Computed values

Within DD-RSH-CAM, a Ru-on-Si substitution in 4H-silicon carbide (lattice site of multiplicity 2 and Wyckoff letter b, bonded to 4 C, bond lengths averaging 1.89 Å) is found to have a distance from the Ru atom to its nearest neighbour, C (charge -1) of 1.99 Å and a displacement of the Ru atom from the lattice site (charge -1) of 0.02 Å.